First-principles data

clean TiN(100), N atom (in C4H13N2Si; bonded to 2 C and Si) of the adsorbed product of the step SiH(NMe2)3 → SiH(NMe2)2* + NMe2*, surface concentration Γ = 0.86 nm⁻² | r²SCAN ΔSCF on r²SCAN+rVV10 geometries (remark: not checked against measurements; the program warned about the relaxation's electronic state; the product may have lower forms) | initial-state part of the N 1s shift (relative to N bonded to 2 C and Si in gaseous SiH(NMe2)3, after adding the adsorbate-free surface's work function) -0.34 eV
monoclinic HfO2 (P21/c), C on O's site next to Sn on Hf's site, in its lowest form at each charge | DD-r²SCAN (remark: not checked against measurements) | lowest principal value of the elastic dipole (positive if it expands the crystal) (charge +4, Fermi level at the valence band top) 2.8 eV | middle principal value of the elastic dipole (positive if it expands the crystal) (charge +4, Fermi level at the valence band top) 23.8 eV | highest principal value of the elastic dipole (positive if it expands the crystal) (charge +4, Fermi level at the valence band top) 27.9 eV
zinc-blende InP (F-43m), Be on In's site next to Si on In's site, charge 0, Cs symmetry, local vibrational mode: the highest of 12 found about its light atoms | RPBE at r²SCAN's lattice (remark: further local modes may be missing; the cell may be too small) | harmonic wavenumber (64-site cell, one k-point) 487 cm-1
reaction cyclo[C(CH2)CCHCHCH]* → cyclo[C(CH)CCHCHCH]* + H* on Si-terminated PtSi(011) (axes b < a < c) precovered with 15.8 Si per nm², periodic surface cell of 1.58 square nanometres | harmonic transition-state theory on RPBE//rev-vdW-DF2 (remark: the surface itself rearranges; the layer rearranges into a lower form than its reference; an adsorbed state may be short-lived; the layer rearranges into a higher form than its reference, and a lower one may exist; the search may have missed a lower arrangement of the layer) | log10 of the backward rate constant in s⁻¹ (300 °C, per site at unit coverages) 3.3
a-SiOCN containing 11 at.% H (Si40O40N18C10H14 cell), reaction Si-N + CH3OH → Si-OCH3 + H-N of one molecule with one Si-N bond, single site selected for low E_TS, d(Si–N) = 1.74 Å, attacked Si bonded to 1 O + 3 N, leaving N to 3 Si, ∠Si–N–Si = 110° and 115° from this bond | r²SCAN+rVV10 (remark: this method missed its lab check on reaction energies; the glass is a bond-switching model; the attacked bond doesn't fully break) | reaction energy (from the free gas and the empty glass, negative if favourable) -0.25 eV
gallium(III) nitride (GaN), (Vac_N–Fe_Ga) defect complex, total spin moment of 4 μB in the +2 charge state and 5 μB in the +1 charge state | HISS (remark: this method missed its lab check) | transition level above valence band (+2/+1) 1.45 eV | transition level below conduction band (+2/+1) 2.61 eV
a Ge dangling bond (backed by two Si and one Ge) near the interface of SiO2 on relaxed Si0.75Ge0.25(001), 0.9 Å into the Si0.75Ge0.25 from interface 1, total charge 0, reaction: Ge• + H2O → Ge-OH + H | r²SCAN + transition-state theory with a kT/h prefactor (remark: one path at one site in one model; the released atom ends up bonded, not free; not checked against measurements) | log10 of the zero-point-corrected forward rate per second (at 125 °C) 5.6 | log10 of the zero-point-corrected forward rate per second (at 400 °C) 8.8 | log10 of the zero-point-corrected reverse rate per second (at 125 °C) 5.1 | log10 of the zero-point-corrected reverse rate per second (at 400 °C) 8.5
Ni(CO)4 adsorbed on Ni-terminated δ-Ni2Si(100) (axes b < a < c) precovered with 5.7 CH3 per nm², 1.05 nm² cell | rev-vdW-DF2 (remark: this method missed its lab check on clean surfaces; the layer rearranges into a higher form than its reference, and a lower one may exist; it may split as it lands) | adsorption energy (negative if bound) -1.35 eV
hafnon (hafnium orthosilicate), Zn_Hf, total spin moment of 1 μB in the -1 charge state and 0 μB in the -2 charge state | hybrid DFT (HSE06) (remark: one charge is never the lowest (negative U)) | transition level above valence band (-1/-2) 1.06 eV | transition level below conduction band (-1/-2) 6.18 eV
pseudomorphic Si0.5Ge0.5 layer on the Si(001) substrate, Ge atom (bonded to 3 Si at 2.40 to 2.55 Å; 2.1 Å from the defect's centre; 7.7 Å into the Si0.5Ge0.5 from the other interface) at a Si vacancy (charge 0; 7.7 Å into the Si0.5Ge0.5 from the interface) in a stack | HSE06 ΔSCF (remark: atoms' shifts narrowly missed their lab check; one small model of the interface) | core-level Ge 2p binding-energy shift (relative to the same atom without the defect) -0.08 eV
reaction Ti(C6H6)2* → Ti(cyclo[CCHCHCHCHCH])(C6H6)* + H* on Si-terminated C54-TiSi2(111) precovered with 8.8 Cl per nm², periodic surface cell of 1.82 square nanometres | RPBE//rev-vdW-DF2 (remark: the surface itself rearranges; an adsorbed state may be short-lived; the layer has a lower arrangement that the search missed; the barrier may be far too high, as the path may not begin at the reactant's lowest pose; the layer rearranges into a higher form than its reference, and a lower one may exist; may include a further rebuilding of the surface; only an estimate, as no saddle converged) | activation barrier from the adsorbed reactant 1.84 eV
Cu_i near the a-HfO2/a-In3GaZn2O8 interface, 0.5 Å into the amorphous In3GaZn2O8 from interface 2, bonded to 4 O + 1 Zn at charge +3, bonded to 2 O + 1 Zn at charge +1, Fermi level at the VBM of amorphous In3GaZn2O8, against fcc Cu | HISS (remark: one site in one model; includes a wider rearrangement of the stack; not converged with the cell's size; a hybrid's energy for a metal is a doubtful reference; not checked against measurements) | formation energy (charge +3) -5.33 eV
a-InGaZnO (In:Ga:Zn = 5:1:6), In atom (bonded to 6 O; 2.90 Å from the defect) at interstitial H (charge +1; as a hydroxyl; nearest metals Ga at 2.6 Å, In at 2.7 Å, In at 2.8 Å, In at 2.9 Å and Zn at 3.3 Å) | LAK on r²SCAN geometries (remark: such values missed their lab check, which had only other elements; a learned potential made the glass) | quadrupole coupling C_Q of ¹¹⁵In -299 MHz
product complex of the gas-phase reaction Hf(CH3O)(MeCp)2(CH3) + HOSiH2OSiH2OH → Hf(OSiH2OSiH2OH)(MeCp)2(CH3) + CH3OH, singlet; path: proton relay through the neighboring OH; second reactant: a molecular model of a pair of neighbouring silanols; surface modeled: silica | ωB97M-V//ωB97X-D3(BJ) (remark: not checked against measurements) | enthalpy at 298 K relative to the separated reactants -72.1 kJ/mol
V_N carrying 2 extra F atoms near the Al2O3/GaN(0001) heterointerface, 0.9 Å deep in GaN, interface 2, N-face (000-1) GaN/Al2O3 | HISS (remark: one site in one model; a lower state of another sort isn't counted; includes a wider rearrangement of the stack; its depth differs with its charge; not checked against measurements) | binding energy (positive if bound) relative to 2 free F atoms (Fermi level at the VBM of GaN) 6.88 eV
initially bare Si0.5Ge0.5(100), with buckled dimers (p(2×2)), after adsorbing 1.6 H per nm², 1.23 nm² cell | HSE06//r²SCAN+rVV10 (remark: one random arrangement of the alloy; r2SCAN+rVV10 missed its lab check on level shifts) | shift of the vacuum level from the unmodified surface (against the potential deep in the slab) -0.05 eV
a-InGaZnO (In:Ga:Zn = 1:2:1), O atom (bonded to 2 Ga and 1 Zn; 3.38 Å from the defect) at interstitial H (charge -1; as H on metal; nearest metals Ga at 1.7 Å, In at 2.1 Å, Zn at 3.5 Å, Ga at 3.6 Å and Ga at 3.8 Å) | LAK on r²SCAN geometries (remark: such values missed their lab check; a learned potential made the glass; usually not the lowest form at this charge; includes a lasting rearrangement of the glass) | quadrupole coupling C_Q of ¹⁷O 5.70 MHz
free-standing 2H-WS2 monolayer with Zr at the S site | rev-vdW-DF2 (remark: a lower bound, as the guest's own compounds aren't counted; not checked against measurements) | formation energy when neutral (W-rich, with Zr from hcp Zr) 1.54 eV | formation energy when neutral (S-rich, with Zr from hcp Zr) 2.79 eV
clean Ge(100)-p(2×2) with buckled dimers, C atom (bonded to H, 2 C and Mg; C-C 1.42 Å, C-Mg 2.33 Å; one of 5 alike) of intact adsorbed MgCp2, surface concentration Γ = 0.78 nm⁻² | HSE06 ΔSCF on r²SCAN+rVV10 geometries (remark: not checked against measurements; partly dissociated, with a bond stretched by over 18%) | core-level C 1s binding-energy shift (relative to C bonded to H, 2 C and Mg in gaseous MgCp2) -0.75 eV
initially clean hexagonal La2O3(0001) slab in which 0.8 O nm⁻² have each been replaced by 2 Br, in-plane supercell area: 1.20 nm2 | r²SCAN+rVV10 | number of broken back bonds in the cell 0
amorphous In-Ga-Zn oxide (In:Ga:Zn = 1:1:2), O atom (neighbours Ga at 1.86 Å (which has 4 O), Zn at 1.97 Å (4 O), Zn at 2.10 Å (4 O), In at 2.39 Å (6 O)), defect-free, quenched sample 7 | HSE06 ΔSCF on r²SCAN geometries (remark: not checked against measurements; a learned potential made the glass) | core-level O 1s binding-energy shift (relative to its element's mean in the defect-free film) 0.46 eV
decomposition of adsorbed BH2OCH(CH2N(CH3)2)(CH3) to adsorbed BHOCH(CH2N(CH3)2)(CH3) and adsorbed H over Ni(111) | harmonic transition-state theory on r²SCAN+rVV10//rev-vdW-DF2 (remark: the same calculation in rev-vdW-DF2 missed its lab check on barriers; a lower, chelated state may have been missed) | log10 of the forward rate constant in s⁻¹ (200 °C) 13.0 | log10 of the forward rate constant in s⁻¹ (300 °C) 13.1 | log10 of the forward rate constant in s⁻¹ (400 °C) 13.1
ordered Hf0.5Zr0.5O2 (Pc, monoclinic), (Ta_Hf–Sr_Hf) defect complex, polar orthorhombic phase, Hf and Zr in alternate (001) planes, charge 0, spin 1/2, about C1 symmetry, nucleus: Sr with 8 O at 2.32 to 3.05 Å, part of the defect, 2.33 Å from the atom with the most spin | r²SCAN on HSE06 geometries (remark: this charge is never the stable one; the isotropic part lacks core polarization) | isotropic ⁸⁷Sr hyperfine coupling a -24.3 MHz | axial ⁸⁷Sr hyperfine coupling b (A∥ = a + 2b) -6.93 MHz
monoclinic (P21/c) ZrO2 with Ga on 6.25% of the cation sites and compensating vacancies on 1.56% of the O sites, clamped to the polar phase's (001) plane at +2% biaxial strain, in its own lowest orientation, one quasi-random Zr30Ga2O63 cell | r²SCAN+rVV10 | mean in-plane stress (positive if tensile) 0.4 GPa
Si–H hydrolysis of SiH3-H (aqueous, H3PO4-assisted), reactants plus 3 explicit H2O, etchant conc. 1 M, direct non-adduct route | ωB97M-V/C-PCM//B3LYP-D4 (remark: this method missed its lab check) | Gibbs energy of the reactant complex relative to the separated reactants (25 °C) 31.4 kJ/mol | Gibbs energy of the transition state relative to the separated reactants (Si-O forms, Si-H breaks and 4 H transfers, 25 °C) 136.0 kJ/mol | Gibbs energy of the product complex relative to the separated reactants (25 °C) -34.3 kJ/mol
dimerized Si(100) (2×1) carrying 0.8 I atoms/nm² on former H sites of an adlayer of one H per dimer atom, recoil ejection of SiI from the surface, surface-normal impulse toward the vacuum on all of SiI, linked to the slab by 3 Si–Si bonds, its Si located 2.29 Å below the uppermost atom, 1.18 nm² cell at 0 K | r²SCAN molecular dynamics (remark: this method missed its lab check on differences between elements' cohesive energies; a weaker kick already tears the group apart; the threshold for a recoil of one of its atoms alone could be quite different) | threshold recoil energy 32.1 eV | ratio of the threshold recoil energy to the frozen-atom removal energy 5.00
gaseous Al(OH2), name: aquaaluminium | binary-encounter-Bethe (BEB) theory on G0W0 levels//ωB97X-D3(BJ) (remark: this method missed its lab check; a structure keeps a stray imaginary mode) | peak total electron-impact ionization cross section 8.17 Å²
LiF surface with (100) orientation, ligand transfer F* + SiBr4 → Br* + SiFBr3, which hands Br to a top Li atom (originally bonded to 5 F), in-plane supercell area: 1.18 nm2 | rev-vdW-DF2//r²SCAN+rVV10 (remark: not checked against measurements) | adsorption energy before reaction (negative if bound) -0.34 eV | reaction energy (from the separated reactants to the separated products) -0.07 eV | reaction energy (from the separated reactants to the adsorbed products, before desorption) -0.44 eV | desorption energy of the gaseous product 0.38 eV
the gas-phase protolysis AlF3 + PH3 → Al(PH2)F2 + HF | r²SCAN-D4//ωB97X-D3(BJ) | reaction enthalpy at 298 K 123.6 kJ/mol
H interstitial in amorphous In-Sn-Zn-O (In:Sn:Zn = 4:1:1), 150-atom model no. 3, E_F = E_CBM, chemical potential from ½H2 | HSE06 (relaxed in HSE06) (remark: a learned potential made the glass; the activation energy is too high, to judge by measurements on In-Ga-Zn oxides; the highest saddle's energy is only estimated) | lowest formation energy plus long-range migration barrier (charge +1) -0.29 eV
β-gallium(III) oxide, (Ca_Ga–Al_Ga) defect complex, charge +1, spin 1, on the Ga site with 6 O at a mean 2.00 Å and the Ga site with 6 O at a mean 2.00 Å, about C1 symmetry, nucleus: Ca with 6 O at 2.12 to 2.31 Å, part of the defect, 2.31 Å from the atom with the most spin | r²SCAN on HSE06 geometries | net spin on the atom (in its Voronoi cell) -0.006 electrons
bare (111)-oriented Rh, band of the symmetric Rh-F stretch of F bonded to three Rh (one mode per cell) at the reacting site before the step F* + BF2* → BF3 (earlier: BF3 dissociates at its bond to F), slab model with a cell area of 1.0 nm² | DFT (PBEsol) | mean length of the stretching bonds 2.208 Å